Calculated properties

Compound & Symmetry & Theory & Remark & Largest local magnetic moment (spin contribution) [μB] \\
\hline
CuSiO3 & Pmma & HSE06 & not the ground state & 0.777 \\
K3MgCuBiO6 & C2, #5 & r2SCAN+rVV10 & - & 0.672 \\